Computed values

1. Pd₂CuSi₄ [R3̄m, rhombohedral]: r2SCAN nearest neighbours (Cu–Si) 2.43 Å, nearest neighbours (Pd–Si) 2.45 Å
2. C14H16O4 [P-1]: r²SCAN+rVV10 nearest neighbours (H–O) 1.02 Å, nearest neighbours (C–H) 1.08 Å, nearest neighbours (C–O) 1.25 Å, nearest neighbours (C–C) 1.34 Å
3. Sr₃Cu [Cmcm, orthorhombic]: r²SCAN+rVV10 nearest neighbours (Sr–Cu) 3.14 Å
4. Tl3O(OH) [C2/m]: r²SCAN+rVV10 nearest neighbours (O–H) 0.97 Å, nearest neighbours (Tl–O) 2.32 Å
5. Y₆SnAs₂Te₃ [C2/m, monoclinic]: r²SCAN+rVV10 nearest neighbours (Y–As) 2.86 Å, nearest neighbours (Y–Sn) 2.98 Å, nearest neighbours (Y–Te) 3.08 Å
6. TiIrTe4 [P2/m]: r²SCAN+rVV10 nearest neighbours (Ir–Te) 2.67 Å, nearest neighbours (Ti–Te) 2.73 Å
7. Ca₂RhGa [P2₁/m, monoclinic]: r2SCAN nearest neighbours (Rh–Ga) 2.44 Å, nearest neighbours (Ca–Rh) 3.03 Å, nearest neighbours (Ca–Ga) 3.06 Å
8. LaPd₃Al₂ [Cmcm, orthorhombic]: r2SCAN nearest neighbours (Pd–Al) 2.48 Å, nearest neighbours (La–Pd) 2.94 Å